Computed values

| Compound | System | Method | Remark | Result |
|---|---|---|---|---|
| CNMe adsorbed on hydroxylated α-Al2O3(0001), with 15.3 bridging OH per nm² | 0.73 intact molecules per nm² | r2SCAN+rVV10 | - | surface distortion energy 0.05 eV; adsorbate strain energy (distortion/interaction analysis) 0.00 eV; interaction energy between the distorted adsorbate and distorted surface -0.46 eV; nonlocal vdW term of the adsorption energy -0.18 eV; zero-point energy change upon adsorption (ΔZPE) 0.03 eV; ω<sub>max</sub> of the adsorbate (harmonic) 3110 cm⁻¹ |
| PCl<sub>3</sub>/NiSi(010), clean surface, Pnma setting (b shortest) | 0.89 intact molecules per nm² | r2SCAN+rVV10 | the thin slab distorts; the surface is metastable, as it has a lower form; at best metastable, as a reacted form is lower in r2SCAN+rVV10 | surface distortion energy 0.25 eV; adsorbate strain energy (distortion/interaction analysis) 2.36 eV; interaction energy between the distorted adsorbate and distorted surface -5.02 eV; nonlocal vdW term of the adsorption energy -0.48 eV; zero-point energy change upon adsorption (ΔZPE) 0.02 eV; ω<sub>max</sub> of the adsorbate (harmonic) 461 cm⁻¹ |
| HCl adsorbed on F-terminated Si(111), with one F on each top Si atom | 0.87 intact molecules per nm² | r2SCAN+rVV10 | an idealized termination | surface distortion energy 0.00 eV; adsorbate strain energy (distortion/interaction analysis) 0.00 eV; interaction energy between the distorted adsorbate and distorted surface -0.11 eV; nonlocal vdW term of the adsorption energy -0.07 eV; zero-point energy change upon adsorption (ΔZPE) 0.02 eV; ω<sub>max</sub> of the adsorbate (harmonic) 2957 cm⁻¹ |
| Mo(CO)₆ on AlN(0001) with the top Al atoms 75% NH₂- and 25% NH₃-covered | molecular adsorption, coverage 1.00 nm⁻² | r2SCAN+rVV10 | the slab has an unscreened polarization field | surface distortion energy 0.01 eV; adsorbate strain energy (distortion/interaction analysis) 0.01 eV; interaction energy between the distorted adsorbate and distorted surface -0.47 eV; nonlocal vdW term of the adsorption energy -0.34 eV |
| CH<sub>2</sub>F<sub>2</sub> adsorbed on the clean, buckled-dimer Ge(100)-p(2×2) surface | 0.78 intact molecules per nm² | r2SCAN+rVV10 | - | surface distortion energy 0.01 eV; adsorbate strain energy (distortion/interaction analysis) 0.01 eV; interaction energy between the distorted adsorbate and distorted surface -0.35 eV; nonlocal vdW term of the adsorption energy -0.17 eV; zero-point energy change upon adsorption (ΔZPE) 0.02 eV; ω<sub>max</sub> of the adsorbate (harmonic) 3124 cm⁻¹ |
| AlMe2(OiPr) adsorbed on bare rutile SnO2(110) | 0.78 intact molecules per nm² | r2SCAN+rVV10 | the gap nearly closes, so it's sensitive to the cell and method; at best metastable, as a reacted form is lower in r2SCAN+rVV10 | surface distortion energy 0.68 eV; adsorbate strain energy (distortion/interaction analysis) 1.33 eV; interaction energy between the distorted adsorbate and distorted surface -5.59 eV; nonlocal vdW term of the adsorption energy -0.64 eV |
| tricarbonyl(1,3-cyclohexadiene)ruthenium adsorbed on Si0.5Ge0.5(100)-(2×1), with one H on each dimer atom | coverage 0.82 per nm², intact | r2SCAN+rVV10 | one random arrangement of the alloy | surface distortion energy 0.00 eV; adsorbate strain energy (distortion/interaction analysis) 0.01 eV; interaction energy between the distorted adsorbate and distorted surface -0.50 eV; nonlocal vdW term of the adsorption energy -0.40 eV |
| pyridine adsorbed on fluorinated β-Ga2O3(010), with 2.9 terminal F and 8.7 bridging F per nm² | 0.73 intact molecules per nm² | r2SCAN+rVV10 | the surface is metastable, as it has a lower form | surface distortion energy 0.70 eV; adsorbate strain energy (distortion/interaction analysis) 0.04 eV; interaction energy between the distorted adsorbate and distorted surface -2.90 eV; nonlocal vdW term of the adsorption energy -0.31 eV |
| Hf(OMe)4 adsorbed on α-cristobalite SiO2(101) with 4.9 single silanols per nm² | coverage 0.61 per nm², intact | r2SCAN+rVV10 | - | surface distortion energy 0.71 eV; adsorbate strain energy (distortion/interaction analysis) 1.15 eV; interaction energy between the distorted adsorbate and distorted surface -3.51 eV; nonlocal vdW term of the adsorption energy -0.51 eV |
| atomic Cl adsorbed on bare In0.5Ga0.5As(110) | coverage 0.69 per nm² | r2SCAN+rVV10 | the alloy is an ordered stand-in | surface distortion energy 0.88 eV; interaction energy between the distorted adsorbate and distorted surface -3.57 eV; nonlocal vdW term of the adsorption energy -0.10 eV; zero-point energy change upon adsorption (ΔZPE) 0.03 eV; ω<sub>max</sub> of the adsorbate (harmonic) 320 cm⁻¹ |
| SiMe3Cl adsorbed on amorphous InGaZnO4 with 6.9 OH per nm² | 0.86 intact molecules per nm² | r2SCAN+rVV10 | partly dissociated, with a bond stretched by over 18%; one small patch, and a learned potential made the glass; the surface is metastable, as it has a lower form; at best metastable, as a reacted form is lower in r2SCAN+rVV10 | surface distortion energy 0.75 eV; adsorbate strain energy (distortion/interaction analysis) 2.05 eV; interaction energy between the distorted adsorbate and distorted surface -3.63 eV; nonlocal vdW term of the adsorption energy -0.50 eV |
| H2S adsorbed on bare RuAl(110) | coverage 1.00 per nm², intact | r2SCAN+rVV10 | at best metastable, as a reacted form is lower in r2SCAN+rVV10 | surface distortion energy 0.19 eV; adsorbate strain energy (distortion/interaction analysis) 0.01 eV; interaction energy between the distorted adsorbate and distorted surface -1.51 eV; nonlocal vdW term of the adsorption energy -0.22 eV; zero-point energy change upon adsorption (ΔZPE) 0.10 eV; ω<sub>max</sub> of the adsorbate (harmonic) 2454 cm⁻¹ |